Simulation summary

amorphous InGaZnO4 generated with a cooling rate of 270 K/ps, O atom (neighbours Ga at 1.91 Å (which has 5 O), Ga at 1.91 Å (5 O), In at 2.20 Å (5 O); 3.59 Å from the defect) at an O vacancy with one H 3.6 Å away (charge -1; as H on metal; the missing O was bonded to 2 In and 1 Ga; the metals nearest to the vacant site are Zn at 1.5 Å, In at 1.9 Å, Zn at 2.1 Å, Zn at 2.6 Å and Ga at 3.0 Å); HSE06 on r2SCAN geometries (remark: such values missed their lab check; a learned potential made the glass; metals trap two of the electrons, and in HSE06 such forms are almost never as stable as charge +1; includes a lasting rearrangement of the glass); ¹⁷O C_Q 3.36 MHz; electric field gradient asymmetry parameter 0.70
amorphous In-Ga-Zn oxide (In:Ga:Zn = 5:1:6), O atom (bonded to 2 In and 2 Zn; 3.59 Å from the defect) (the lower in coupling of 2 such) at interstitial H (charge -1; as a hydroxyl; nearest metals Zn at 2.3 Å, Zn at 2.4 Å, Zn at 2.5 Å, In at 2.5 Å and Zn at 2.8 Å); r2SCAN (remark: such values missed their lab check; a learned potential made the glass; it may ionize in a larger cell; metals trap two of the electrons, and in HSE06 such forms are almost never as stable as charge +1; the sign means little, as η is near 1); ¹⁷O C_Q -2.66 MHz; electric field gradient asymmetry parameter 0.95
non-crystalline Ga-Zn oxide of metal composition Ga:Zn = 1:5, O atom (neighbours Ga at 1.94 Å (which has 3 O), Zn at 1.99 Å (4 O), Zn at 2.04 Å (4 O), Zn at 2.05 Å (4 O); 3.47 Å from the defect) at an O vacancy holding one H (charge -1; as H on metal; the missing O was bonded to 1 Ga and 3 Zn; nearest metals Ga at 1.6 Å, Zn at 1.7 Å, Zn at 2.1 Å, Zn at 2.2 Å and Zn at 3.0 Å); r2SCAN (remark: such values missed their lab check; a learned potential made the glass; it may ionize in a larger cell; metals trap two of the electrons, and in HSE06 such forms are almost never as stable as charge +1); ¹⁷O C_Q 1.79 MHz; electric field gradient asymmetry parameter 0.17
amorphous In-Ga-Zn oxide (In:Ga:Zn = 1:4:1), O atom (bonded to 3 Ga; 2.34 Å from the defect) at interstitial H (charge -1; as H on metal; nearest metals Ga at 1.6 Å, Zn at 2.4 Å, Ga at 2.8 Å, Zn at 2.9 Å and Ga at 3.0 Å); r2SCAN (remark: such values missed their lab check; a learned potential made the glass; usually not the lowest form at this charge); ¹⁷O C_Q 5.62 MHz; electric field gradient asymmetry parameter 0.14
amorphous Ga-Zn oxide (Ga:Zn = 1:1), O atom (bonded to 1 Ga and 2 Zn; 3.42 Å from the defect) at interstitial H (charge +1; as a hydroxyl; nearest metals Ga at 2.4 Å, Zn at 2.4 Å, Ga at 3.0 Å, Zn at 3.1 Å and Zn at 3.5 Å); r2SCAN (remark: such values missed their lab check; a learned potential made the glass; the sign means little, as η is near 1); ¹⁷O C_Q 4.29 MHz; electric field gradient asymmetry parameter 0.94
amorphous In-Ga oxide (In:Ga = 1:5), O atom (bonded to 1 In and 2 Ga at 1.86 to 2.11 Å), defect-free, quenched sample 6; r2SCAN with semicore states (remark: such values missed their lab check; a learned potential made the glass); ¹⁷O C_Q 5.71 MHz
amorphous In-Ga oxide (In:Ga = 2:1), O atom (bonded to 4 In; 2.88 Å from the defect) at an O vacancy holding one H (charge +1; as H on metal; the missing O was bonded to 4 In; nearest metals In at 2.0 Å, In at 2.3 Å, In at 2.4 Å, In at 2.5 Å and In at 3.3 Å); LAK on r2SCAN geometries (remark: such values missed their lab check; a learned potential made the glass; includes a lasting rearrangement of the glass); ¹⁷O C_Q -1.33 MHz
amorphous In-Ga oxide (In:Ga = 1:2), O atom (bonded to 2 In and 1 Ga; 3.52 Å from the defect) at an O vacancy with one H 4.3 Å away (charge +1; as H on metal; the missing O was bonded to 1 In and 2 Ga; the metals nearest to the vacant site are Ga at 1.9 Å, In at 2.0 Å, Ga at 2.3 Å, In at 2.9 Å and Ga at 3.5 Å); LAK on r2SCAN geometries (remark: such values missed their lab check; a learned potential made the glass); ¹⁷O C_Q 5.87 MHz
a-In–Ga–Zn–O with cation ratio In:Ga:Zn = 10:1:1, O atom (bonded to 4 In; to 3 In without the defect; 3.27 Å from the defect) at an O vacancy (charge 0; the missing O was bonded to 2 In and 1 Ga; nearest metals In at 1.7 Å, Ga at 1.8 Å, In at 2.6 Å, Zn at 3.7 Å and Ga at 3.8 Å); LAK on r2SCAN geometries (remark: such values missed their lab check; a learned potential made the glass); ¹⁷O C_Q 5.27 MHz
non-crystalline In-Zn oxide of metal composition In:Zn = 1:3, O atom (bonded to 1 In and 3 Zn; 3.22 Å from the defect) at an O vacancy holding one H (charge -1; as H on metal; the missing O was bonded to 1 In and 3 Zn; nearest metals In at 1.7 Å, Zn at 1.9 Å, Zn at 2.0 Å, Zn at 2.2 Å and Zn at 3.1 Å); r2SCAN (remark: such values missed their lab check; a learned potential made the glass; it may ionize in a larger cell; metals trap two of the electrons, and in HSE06 such forms are almost never as stable as charge +1); ¹⁷O C_Q 3.04 MHz; electric field gradient asymmetry parameter 0.83
amorphous In-Ga-Zn oxide (In:Ga:Zn = 2:3:1), O atom (bonded to 2 In, 1 Ga and 1 Zn; 3.13 Å from the defect) at an O vacancy (charge +2; the missing O was bonded to 1 In and 2 Ga; nearest metals Ga at 1.9 Å, In at 2.0 Å, Ga at 2.2 Å, In at 2.9 Å and Ga at 3.6 Å); HSE06 on r2SCAN geometries (remark: such values missed their lab check; a learned potential made the glass; includes a lasting rearrangement of the glass); ¹⁷O C_Q 3.19 MHz
amorphous In-Ga-Zn oxide (In:Ga:Zn = 3:1:1), O atom (bonded to 3 In and 1 Zn at 1.96 to 2.30 Å), defect-free, quenched sample 8; LAK on r2SCAN geometries (remark: such values missed their lab check; a learned potential made the glass); ¹⁷O C_Q 1.57 MHz